Computed values

r2SCAN+rVV10 gives La₆Au₂NS (space group P2₁/c, No. 14) a density of electronic states at εF of 0.78 per eV per atom.